Relaxed structures from a DFT study of Na on Al's site at the threading edge (a-type) dislocation in AlN (P63mc)

They can include metastable forms and reference structures, such as a clean host or a free molecule. Learned potentials proposed many of the starting structures, and made any amorphous part.

The defect in the dipole's cell (Al339N340Na, net moment 2 μB), relaxed in r2SCAN:
680
Lattice="26.4386 0 -0.0002 1.6211 26.9622 -0.0001 0 0 9.9566" pbc="T T T"
Al 18.091 19.362 0.01
Al 16.888 22.142 0.001
Al 19.953 22.047 0.051
N 20.859 18.953 1.641
N 8.991 9.06 1.822
N 22.224 16.255 1.843
N 23.593 19.075 1.791
N 24.324 21.921 1.764
N 22.166 0.147 1.902
N 18.898 0.195 1.904
N 25.47 0.252 1.899
N 2.357 0.42 1.897
N 15.578 0.38 1.904
N 5.679 0.593 1.899
N 12.261 0.573 1.903
N 8.971 0.668 1.902
N 20.556 2.824 1.897
N 23.789 2.828 1.896
N 0.623 2.93 1.897
N 17.311 2.909 1.9
N 3.94 3.098 1.898
N 14.008 3.088 1.901
N 7.302 3.304 1.902
N 10.654 3.303 1.903
N 19.001 5.527 1.894
N 22.179 5.483 1.892
N 25.365 5.519 1.892
N 2.152 5.641 1.897
N 15.795 5.649 1.9
N 5.447 5.856 1.905
N 12.511 5.867 1.908
N 8.985 6.249 1.933
N 20.66 8.197 1.883
N 23.723 8.186 1.882
N 17.62 8.299 1.885
N 26.777 8.272 1.882
N 3.34 8.455 1.879
N 14.635 8.482 1.882
N 6.219 8.741 1.857
N 11.765 8.759 1.858
N 22.199 10.891 1.872
N 25.185 10.938 1.872
N 19.222 10.974 1.876
N 1.694 11.114 1.875
N 16.285 11.162 1.88
N 4.599 11.362 1.871
N 13.383 11.39 1.874
N 7.493 11.616 1.858
N 10.487 11.624 1.859
N 20.734 13.634 1.863
N 23.683 13.598 1.858
N 17.824 13.844 1.877
N 26.603 13.775 1.868
N 3.071 14.014 1.873
N 14.912 14.057 1.879
N 5.997 14.229 1.87
N 11.984 14.248 1.873
N 8.99 14.309 1.87
N 25.098 16.415 1.853
N 19.345 16.51 1.872
N 1.548 16.671 1.87
N 16.438 16.734 1.883
N 4.485 16.871 1.874
N 13.493 16.902 1.881
N 7.479 16.979 1.876
N 10.497 16.989 1.878
N 26.385 19.316 1.863
N 18.039 19.394 1.894
N 2.887 19.504 1.875
N 5.915 19.627 1.88
N 15.072 19.554 1.886
N 8.98 19.678 1.883
N 12.044 19.652 1.885
N 20.023 21.943 1.858
N 27.421 22.042 1.89
N 16.885 22.131 1.902
N 4.189 22.21 1.888
N 7.377 22.31 1.89
N 10.549 22.332 1.892
N 13.715 22.272 1.896
N 22.138 24.397 1.913
N 25.512 24.53 1.9
N 18.753 24.647 1.909
N 2.41 24.718 1.895
N 15.45 24.833 1.902
N 5.703 24.879 1.895
N 8.958 24.97 1.896
N 12.195 24.955 1.899
Na 22.151 20.953 2.35
Al 22.254 18.014 2.422
Al 25.039 18.197 2.449
Al 18.92 2.01 2.477
Al 22.169 1.964 2.476
Al 25.444 2.053 2.476
Al 2.314 2.212 2.477
Al 15.625 2.18 2.479
Al 5.65 2.395 2.477
Al 12.298 2.38 2.479
Al 8.976 2.482 2.478
Al 20.58 4.626 2.478
Al 23.778 4.629 2.477
Al 0.564 4.724 2.478
Al 17.373 4.711 2.479
Al 3.837 4.886 2.481
Al 14.114 4.881 2.482
Al 7.197 5.094 2.502
Al 10.758 5.097 2.501
Al 19.107 7.325 2.481
Al 22.188 7.28 2.479
Al 25.277 7.316 2.479
Al 1.908 7.433 2.482
Al 16.056 7.444 2.484
Al 4.909 7.621 2.485
Al 13.07 7.634 2.486
Al 7.739 7.927 2.491
Al 10.25 7.938 2.494
Al 20.688 9.989 2.478
Al 23.706 9.977 2.476
Al 17.697 10.096 2.48
Al 26.71 10.066 2.477
Al 3.228 10.253 2.477
Al 14.755 10.283 2.479
Al 6.13 10.517 2.474
Al 11.856 10.535 2.476
Al 8.992 10.759 2.473
Al 22.201 12.671 2.471
Al 25.187 12.72 2.471
Al 19.227 12.761 2.476
Al 1.686 12.909 2.473
Al 16.303 12.961 2.478
Al 4.597 13.149 2.474
Al 13.391 13.179 2.478
Al 7.511 13.366 2.478
Al 10.473 13.375 2.479
Al 20.726 15.404 2.469
Al 23.701 15.362 2.463
Al 17.825 15.635 2.478
Al 26.61 15.562 2.467
Al 3.073 15.806 2.473
Al 14.916 15.85 2.48
Al 6.008 16.003 2.477
Al 11.974 16.022 2.48
Al 8.99 16.078 2.479
Al 19.381 18.289 2.496
Al 1.47 18.46 2.471
Al 16.504 18.528 2.484
Al 4.432 18.655 2.474
Al 13.531 18.687 2.481
Al 7.459 18.76 2.477
Al 10.505 18.769 2.479
Al 25.894 21.044 2.454
Al 18.433 21.159 2.474
Al 2.638 21.275 2.466
Al 15.259 21.334 2.479
Al 5.81 21.408 2.471
Al 12.113 21.436 2.477
Al 8.967 21.462 2.475
Al 23.876 23.641 2.478
Al 20.364 23.671 2.472
Al 27.242 23.817 2.468
Al 17.048 23.917 2.477
Al 4.096 23.992 2.471
Al 7.349 24.098 2.474
Al 10.57 24.123 2.476
Al 13.791 24.061 2.478
Al 22.143 26.253 2.473
Al 25.463 26.341 2.475
Al 18.819 26.44 2.481
Al 2.354 26.505 2.474
Al 15.501 26.63 2.478
Al 5.672 26.672 2.474
Al 8.958 26.769 2.475
Al 12.217 26.755 2.477
N 7.708 7.838 4.344
N 10.281 7.843 4.345
N 8.994 10.729 4.33
N 23.705 15.335 4.335
N 20.705 15.373 4.341
N 22.199 17.949 4.278
N 25.022 18.164 4.324
N 18.918 2.029 4.389
N 22.171 1.982 4.387
N 25.445 2.075 4.385
N 2.315 2.241 4.386
N 15.624 2.201 4.39
N 5.654 2.423 4.392
N 12.295 2.404 4.394
N 8.977 2.504 4.393
N 20.581 4.636 4.382
N 23.778 4.642 4.381
N 0.561 4.741 4.382
N 17.377 4.723 4.385
N 3.833 4.907 4.387
N 14.119 4.898 4.389
N 7.215 5.127 4.395
N 10.745 5.127 4.396
N 19.111 7.321 4.373
N 22.188 7.28 4.372
N 25.273 7.316 4.371
N 1.895 7.425 4.369
N 16.071 7.433 4.372
N 4.879 7.597 4.363
N 13.102 7.607 4.366
N 20.685 9.977 4.365
N 23.707 9.967 4.364
N 17.691 10.079 4.368
N 26.716 10.052 4.364
N 3.234 10.233 4.364
N 14.751 10.262 4.369
N 6.135 10.488 4.355
N 11.853 10.505 4.357
N 19.211 12.74 4.361
N 22.198 12.654 4.355
N 25.198 12.701 4.355
N 1.701 12.888 4.361
N 16.292 12.942 4.369
N 4.612 13.128 4.361
N 13.379 13.157 4.366
N 7.52 13.346 4.353
N 10.467 13.355 4.354
N 26.62 15.54 4.352
N 17.827 15.629 4.366
N 3.083 15.788 4.362
N 14.91 15.833 4.371
N 6.016 15.989 4.362
N 11.968 16.008 4.366
N 8.991 16.067 4.363
N 19.469 18.32 4.373
N 1.451 18.449 4.361
N 16.534 18.515 4.377
N 4.426 18.648 4.368
N 13.541 18.679 4.376
N 7.458 18.756 4.37
N 10.507 18.766 4.373
N 25.781 21.061 4.389
N 18.489 21.163 4.399
N 2.605 21.284 4.381
N 15.284 21.337 4.391
N 5.801 21.418 4.379
N 12.122 21.442 4.383
N 8.968 21.47 4.38
N 23.839 23.615 4.395
N 20.405 23.703 4.392
N 27.223 23.844 4.383
N 17.059 23.936 4.395
N 4.092 24.015 4.384
N 7.349 24.117 4.384
N 10.573 24.138 4.385
N 13.796 24.076 4.389
N 22.144 26.277 4.393
N 25.458 26.353 4.388
N 2.352 26.534 4.386
N 18.822 26.459 4.394
N 5.674 26.699 4.387
N 15.5 26.653 4.393
N 8.96 26.791 4.388
N 12.218 26.776 4.39
Al 5.435 5.865 4.941
Al 12.525 5.874 4.941
Al 8.986 6.306 4.863
Al 8.992 9.002 4.943
Al 22.216 16.232 4.929
Al 18.895 0.224 4.967
Al 22.169 0.177 4.964
Al 25.473 0.279 4.964
Al 2.359 0.449 4.964
Al 15.576 0.405 4.968
Al 5.681 0.617 4.963
Al 12.259 0.595 4.965
Al 8.971 0.687 4.963
Al 20.556 2.844 4.964
Al 17.309 2.932 4.964
Al 23.792 2.851 4.963
Al 0.624 2.956 4.962
Al 3.939 3.125 4.961
Al 14.008 3.111 4.962
Al 7.302 3.331 4.955
Al 10.653 3.328 4.956
Al 19.006 5.536 4.962
Al 22.18 5.494 4.963
Al 25.362 5.533 4.961
Al 2.143 5.654 4.957
Al 15.806 5.658 4.958
Al 20.661 8.194 4.965
Al 23.723 8.185 4.964
Al 17.623 8.291 4.966
Al 26.774 8.268 4.964
Al 3.334 8.442 4.964
Al 14.642 8.465 4.967
Al 6.222 8.707 4.957
Al 11.761 8.723 4.958
Al 22.199 10.881 4.964
Al 25.191 10.927 4.963
Al 19.215 10.959 4.966
Al 1.704 11.098 4.963
Al 16.277 11.143 4.967
Al 4.611 11.34 4.963
Al 13.372 11.367 4.966
Al 7.505 11.587 4.962
Al 10.477 11.595 4.963
Al 20.726 13.614 4.963
Al 23.688 13.583 4.959
Al 17.815 13.827 4.966
Al 26.615 13.757 4.96
Al 3.086 13.994 4.962
Al 14.899 14.035 4.969
Al 6.01 14.21 4.964
Al 11.972 14.227 4.968
Al 8.991 14.293 4.965
Al 25.094 16.396 4.953
Al 19.36 16.498 4.963
Al 1.549 16.653 4.962
Al 16.437 16.714 4.974
Al 4.489 16.856 4.966
Al 13.488 16.886 4.972
Al 7.481 16.969 4.967
Al 10.495 16.978 4.969
Al 23.517 19.005 4.965
Al 26.323 19.291 4.963
Al 18.089 19.38 4.982
Al 2.861 19.493 4.968
Al 15.095 19.54 4.979
Al 5.906 19.623 4.968
Al 12.05 19.646 4.973
Al 8.979 19.675 4.97
N 22.351 20.691 4.95
Al 23.997 21.82 5.044
Al 16.919 22.143 4.983
Al 27.364 22.051 4.964
Al 4.172 22.22 4.966
Al 7.373 22.32 4.967
Al 10.552 22.34 4.969
Al 13.727 22.278 4.973
Al 22.134 24.451 4.971
Al 25.508 24.546 4.966
Al 2.406 24.74 4.965
Al 18.757 24.661 4.978
Al 5.702 24.9 4.965
Al 15.453 24.851 4.972
Al 8.959 24.986 4.966
Al 12.196 24.97 4.968
Al 21.025 19.122 5.071
Al 20.11 21.981 5.087
N 6.219 8.741 6.835
N 11.765 8.76 6.836
N 8.991 9.061 6.8
N 22.199 10.886 6.85
N 25.186 10.933 6.849
N 4.599 11.362 6.849
N 7.493 11.616 6.836
N 10.487 11.624 6.837
N 20.731 13.621 6.841
N 23.686 13.584 6.835
N 26.605 13.768 6.845
N 5.997 14.23 6.848
N 8.99 14.309 6.848
N 22.221 16.207 6.789
N 25.101 16.396 6.83
N 19.355 16.507 6.845
N 1.546 16.672 6.85
N 23.591 18.979 6.809
N 26.373 19.314 6.837
N 18.899 0.201 6.883
N 22.167 0.153 6.88
N 25.47 0.253 6.877
N 2.357 0.42 6.875
N 15.577 0.383 6.881
N 5.679 0.593 6.877
N 12.261 0.573 6.881
N 8.971 0.667 6.88
N 20.556 2.826 6.875
N 23.789 2.83 6.875
N 0.623 2.931 6.875
N 17.31 2.911 6.878
N 3.94 3.098 6.876
N 14.007 3.088 6.879
N 7.302 3.304 6.88
N 10.654 3.303 6.881
N 19.001 5.527 6.872
N 22.179 5.483 6.87
N 25.365 5.519 6.871
N 2.152 5.641 6.875
N 15.795 5.649 6.878
N 5.447 5.855 6.884
N 12.511 5.867 6.886
N 8.985 6.249 6.912
N 20.66 8.195 6.861
N 23.723 8.184 6.86
N 17.619 8.298 6.863
N 26.777 8.27 6.86
N 3.34 8.455 6.857
N 14.634 8.482 6.861
N 19.22 10.97 6.854
N 1.695 11.113 6.853
N 16.285 11.162 6.858
N 13.383 11.391 6.852
N 17.825 13.845 6.856
N 3.071 14.014 6.851
N 14.912 14.058 6.858
N 11.984 14.248 6.852
N 16.443 16.734 6.862
N 4.484 16.873 6.852
N 13.496 16.902 6.859
N 7.479 16.98 6.854
N 10.498 16.989 6.856
N 20.975 19.132 6.921
N 18.063 19.391 6.856
N 2.884 19.506 6.852
N 5.914 19.627 6.858
N 15.085 19.551 6.867
N 8.981 19.677 6.861
N 12.048 19.651 6.864
N 24.111 21.817 6.931
N 20.076 21.953 6.9
N 27.394 22.043 6.863
N 16.899 22.13 6.88
N 4.182 22.209 6.867
N 7.376 22.309 6.868
N 10.55 22.331 6.87
N 13.719 22.27 6.873
N 22.136 24.42 6.89
N 25.507 24.531 6.878
N 2.406 24.716 6.874
N 18.756 24.652 6.886
N 15.453 24.832 6.881
N 5.702 24.878 6.873
N 8.958 24.969 6.874
N 12.196 24.954 6.877
Al 22.536 20.539 7.18
Al 22.201 12.664 7.448
Al 25.191 12.713 7.449
Al 23.702 15.343 7.438
Al 20.722 15.387 7.444
Al 26.614 15.552 7.447
Al 22.25 17.913 7.43
Al 25.061 18.165 7.441
Al 19.439 18.303 7.44
Al 1.466 18.466 7.448
Al 25.85 21.051 7.425
Al 18.463 21.158 7.433
Al 2.623 21.277 7.441
Al 5.807 21.409 7.449
Al 23.867 23.613 7.449
Al 27.23 23.819 7.446
Al 4.094 23.992 7.449
Al 18.92 2.012 7.456
Al 22.17 1.966 7.454
Al 25.444 2.052 7.454
Al 2.313 2.212 7.455
Al 15.624 2.181 7.457
Al 5.65 2.395 7.455
Al 12.298 2.379 7.457
Al 8.976 2.482 7.456
Al 20.58 4.627 7.456
Al 23.778 4.63 7.455
Al 0.564 4.724 7.456
Al 17.373 4.712 7.457
Al 3.837 4.885 7.459
Al 14.113 4.881 7.46
Al 7.197 5.094 7.48
Al 10.758 5.097 7.479
Al 19.106 7.325 7.459
Al 22.188 7.28 7.457
Al 25.278 7.316 7.457
Al 1.909 7.432 7.46
Al 16.055 7.444 7.462
Al 4.909 7.621 7.463
Al 13.069 7.634 7.464
Al 7.74 7.927 7.47
Al 10.25 7.938 7.472
Al 20.688 9.986 7.455
Al 23.706 9.975 7.454
Al 17.696 10.095 7.458
Al 26.712 10.064 7.455
Al 3.229 10.252 7.455
Al 14.754 10.284 7.458
Al 6.13 10.517 7.452
Al 11.856 10.535 7.454
Al 8.992 10.759 7.452
Al 19.223 12.755 7.454
Al 1.688 12.906 7.451
Al 16.304 12.962 7.456
Al 4.597 13.15 7.452
Al 13.391 13.179 7.456
Al 7.511 13.366 7.456
Al 10.473 13.375 7.457
Al 17.835 15.642 7.456
Al 3.072 15.807 7.451
Al 14.919 15.852 7.459
Al 6.008 16.004 7.455
Al 11.975 16.022 7.459
Al 8.99 16.079 7.457
Al 16.528 18.53 7.462
Al 4.43 18.657 7.452
Al 13.539 18.687 7.459
Al 7.458 18.76 7.455
Al 10.507 18.77 7.457
Al 15.267 21.334 7.453
Al 12.116 21.436 7.455
Al 8.967 21.462 7.453
Al 20.379 23.679 7.452
Al 17.057 23.916 7.452
Al 7.348 24.098 7.452
Al 10.571 24.122 7.454
Al 13.794 24.06 7.455
Al 22.146 26.258 7.453
Al 25.462 26.334 7.451
Al 18.819 26.442 7.453
Al 2.352 26.505 7.452
Al 15.502 26.63 7.455
Al 5.671 26.671 7.452
Al 8.958 26.768 7.453
Al 12.218 26.755 7.454
N 25.274 7.315 9.349
N 1.895 7.425 9.347
N 4.879 7.597 9.342
N 13.102 7.607 9.344
N 7.708 7.838 9.322
N 10.281 7.844 9.323
N 20.684 9.975 9.344
N 23.708 9.965 9.342
N 26.718 10.05 9.342
N 17.69 10.078 9.347
N 3.235 10.232 9.343
N 14.751 10.262 9.347
N 6.136 10.488 9.333
N 11.853 10.505 9.335
N 8.994 10.729 9.309
N 22.198 12.648 9.334
N 19.209 12.735 9.34
N 25.203 12.694 9.334
N 1.703 12.886 9.34
N 16.291 12.941 9.347
N 4.613 13.127 9.34
N 13.379 13.157 9.344
N 7.521 13.346 9.331
N 10.467 13.354 9.333
N 23.71 15.317 9.316
N 20.706 15.361 9.325
N 26.624 15.535 9.332
N 17.828 15.625 9.346
N 3.085 15.787 9.34
N 14.91 15.832 9.35
N 6.017 15.989 9.34
N 11.968 16.007 9.345
N 8.991 16.067 9.341
N 22.248 17.865 9.27
N 25.053 18.15 9.308
N 19.437 18.291 9.314
N 1.464 18.447 9.338
N 4.431 18.648 9.346
N 7.459 18.756 9.348
N 22.529 20.596 9.27
N 25.834 21.049 9.339
N 18.918 2.031 9.368
N 22.172 1.983 9.366
N 25.446 2.075 9.364
N 2.315 2.241 9.365
N 15.622 2.206 9.368
N 5.654 2.423 9.37
N 12.294 2.405 9.372
N 8.977 2.505 9.371
N 20.582 4.637 9.36
N 23.778 4.642 9.359
N 0.561 4.741 9.36
N 17.376 4.724 9.363
N 3.833 4.907 9.365
N 14.118 4.899 9.368
N 7.215 5.128 9.373
N 10.745 5.127 9.374
N 19.111 7.32 9.351
N 22.188 7.279 9.35
N 16.07 7.433 9.351
N 16.53 18.514 9.358
N 13.538 18.678 9.354
N 10.506 18.765 9.351
N 18.437 21.148 9.359
N 2.614 21.285 9.357
N 15.269 21.337 9.365
N 5.804 21.418 9.357
N 12.118 21.442 9.361
N 8.967 21.47 9.358
N 23.847 23.639 9.366
N 20.382 23.74 9.377
N 27.223 23.843 9.365
N 17.056 23.937 9.375
N 4.093 24.016 9.362
N 7.35 24.117 9.362
N 10.572 24.138 9.363
N 13.794 24.077 9.367
N 22.143 26.28 9.377
N 25.461 26.356 9.368
N 2.353 26.535 9.364
N 18.816 26.475 9.37
N 5.675 26.7 9.365
N 15.499 26.656 9.371
N 8.96 26.791 9.366
N 12.217 26.777 9.368
Al 21.047 19.142 9.737
Al 8.986 6.306 9.841
Al 24.038 21.78 9.816
Al 18.895 0.227 9.943
Al 22.171 0.176 9.94
Al 25.473 0.279 9.94
Al 2.359 0.45 9.942
Al 15.572 0.412 9.946
Al 5.681 0.618 9.941
Al 12.258 0.597 9.943
Al 8.971 0.687 9.941
Al 20.557 2.844 9.942
Al 17.309 2.933 9.942
Al 23.792 2.851 9.941
Al 0.624 2.956 9.94
Al 3.94 3.125 9.939
Al 14.007 3.113 9.941
Al 7.302 3.332 9.933
Al 10.653 3.328 9.934
Al 19.006 5.536 9.941
Al 22.18 5.494 9.941
Al 25.363 5.532 9.939
Al 2.143 5.654 9.935
Al 15.805 5.658 9.937
Al 5.435 5.865 9.919
Al 12.525 5.875 9.92
Al 20.661 8.193 9.943
Al 23.723 8.184 9.942
Al 17.623 8.29 9.945
Al 26.775 8.267 9.942
Al 3.334 8.442 9.943
Al 14.642 8.465 9.945
Al 6.223 8.707 9.935
Al 11.761 8.723 9.936
Al 8.992 9.002 9.922
Al 22.199 10.878 9.942
Al 25.193 10.923 9.942
Al 19.214 10.957 9.945
Al 1.704 11.097 9.942
Al 16.277 11.142 9.945
Al 4.612 11.34 9.941
Al 13.372 11.366 9.944
Al 7.505 11.587 9.94
Al 10.477 11.595 9.941
Al 20.724 13.606 9.941
Al 23.692 13.571 9.939
Al 17.815 13.826 9.942
Al 26.616 13.754 9.938
Al 3.087 13.993 9.94
Al 14.898 14.035 9.946
Al 6.01 14.21 9.943
Al 11.972 14.227 9.946
Al 8.991 14.293 9.943
Al 22.222 16.195 9.942
Al 25.096 16.39 9.932
Al 19.363 16.5 9.936
Al 1.551 16.652 9.938
Al 16.438 16.712 9.949
Al 4.491 16.856 9.944
Al 7.482 16.969 9.945
Al 10.494 16.978 9.947
Al 23.534 19.004 9.903
Al 26.339 19.291 9.938
Al 2.868 19.494 9.945
Al 5.908 19.624 9.946
Al 8.979 19.676 9.947
Al 27.376 22.048 9.938
Al 4.176 22.221 9.943
Al 7.374 22.32 9.945
Al 10.55 22.34 9.947
Al 22.141 24.448 9.942
Al 25.503 24.544 9.936
Al 2.406 24.74 9.942
Al 5.703 24.901 9.943
Al 15.448 24.855 9.949
Al 8.959 24.987 9.944
Al 12.194 24.971 9.946
Al 13.488 16.885 9.95
Al 15.09 19.539 9.954
Al 12.048 19.646 9.95
Al 13.719 22.279 9.951
Al 18.741 24.69 9.955
